Formula & Symmetry & Case & Method & Remark & Result \\
\hline
S7 Se3 Sn4 Zr1 & P3m1, #156 & P-on-Se substitution (P$_\text{Se}$) (site 1 of 3), 1 out of 9 & r²SCAN & doubtful: the moment doesn't fit the electron count, so bands are partly filled on this k-mesh & net spin magnetisation per cell 0.743 Bohr magnetons; largest local magnetic moment (spin contribution) 0.216 Bohr magnetons \\
Au4Al & P213 & (001) surface, 10.4 Å film & r²SCAN & - & electronic density of states near the Fermi level (within about 0.2 eV) 0.286 states/eV per atom \\
(001)-oriented Ta1 W2 surface & C2/m, #12 & 18.2 Å thick film & vdW-DF-cx & - & electronic density of states near the Fermi level (within about 0.2 eV) 0.598 states/eV per atom \\
Ir5 Rh1 Sn8 & P1, #1 & - & r²SCAN & - & volume per atom 20.1 Å³/atom \\
Mo1 Re2 Ti5 & Pmm2, #25 & - & HSEsol & - & calculated energy band gap 0.00 eV \\
C1 La1 Mo2 Si2 & P4/mmm, #123 & Sn-on-Si substitution (Sn$_\text{Si}$), 1 out of 8 & OFR2 & - & electronic density of states near the Fermi level (within about 0.4 eV) 0.529 states/eV per atom \\
ordered Cd$_{0.25}$Zn$_{0.75}$S$_{0.25}$Te$_{0.75}$ & Pm, #6 & - & r²SCAN & - & cell parameter a 7.002 Å; b 4.286 Å; length of lattice vector c 7.383 Å \\
ordered Cd$_{0.6}$Zn$_{0.4}$S$_{0.4}$Se$_{0.6}$ & R3m, #160 & - & HSEsol & - & calculated min. direct gap 1.464 eV; m$_h$* (harmonic average over directions) 0.366 mₑ \\
Se6 Sn2 V1 & R$\bar{3}$, #148 & sheet, 1-layer-thick film & rVV10 & not the ground state; doubtful & ΔE$_f$ -0.25 eV/atom \\
Pt2Pd2Ni5 & C2/m & - & r²SCAN & - & magnetic moment 0.62 μB per atom \\
Cr1 Fe3 Ir4 & I4/mmm, #139 & - & GGA-PBEsol & doubtful & cell parameter a 3.736 Å; length of lattice vector c 14.41 Å; ρ 16.32 g/cm³; average nearest-neighbor distance ⟨d$_{NN}$⟩ 2.583 Å; shortest interatomic contact 2.578 Å \\
Cr2 Ge1 Mn1 S6 & R3, #146 & - & PBEsol+DMFT & - & maximum long-time d-shell magnetic moment in the paramagnetic phase 2.917 Bohr magnetons; maximum equal-time d-shell moment 3.192 Bohr magnetons \\